First-principles data

Sn2GeSiO8 (space group Cmm2) was studied in MACE-MPA-0 (machine-learned potential), where its heat of formation equals -1.98 eV per atom. Experiment gives YAlO3 (Pnma) a formation enthalpy of -1813.4 kJ/mol (perovskite, 298 K). Within GGA-PBE, YAP (YAlO<sub>3</sub>) is found to have a heat of formation of -3.31 eV per atom. Mg<sub>10</sub>Al<sub>3</sub>Sn (space group Cm) was studied in PET-MAD-S 1.6 (machine-learned potential), where its heat of formation equals -0.03 eV per atom. Within GGA-PBEsol, TiGe<sub>2</sub>O<sub>6</sub> (space group C2) is found to have a heat of formation of -2.15 eV per atom. Within GGA-PBE, PbSnSeTe (space group R3m) is found to have a heat of formation of -0.42 eV per atom. SnC<sub>2</sub>O<sub>6</sub> (space group C222) was studied in RPBE, where its heat of formation equals -0.69 eV per atom. Within GGA-PBEsol, Hf<sub>7</sub>NbN<sub>8</sub> (space group C2/m) is found to have a heat of formation of -1.87 eV per atom. Ge6STe5 (space group P1) was studied in SevenNet-0 (machine-learned potential), where its heat of formation equals -0.13 eV per atom. CdAc4HgGe2 (space group R-3m) was studied in PET-OMat-S (machine-learned potential), where its heat of formation equals -0.47 eV per atom. Au<sub>2</sub>Sb (space group P4/nmm) was studied in PW91 (remark: doubtful: it includes the strain energy of another functional's geometry), where its heat of formation equals 0.04 eV per atom. ordered Cd<sub>0.8</sub>Zn<sub>0.2</sub>O (space group I4/m) was studied in GGA-PBEsol (remark: doubtful: it includes the strain energy of another functional's geometry), where its heat of formation equals -1.07 eV per atom. Experimentally, SrZrO3 (Pnma) has a formation enthalpy of -422.6 kcal/mol (298 K). Within r²SCAN, cubic perovskite SrZrO<sub>3</sub> is found to have a heat of formation of -3.60 eV per atom.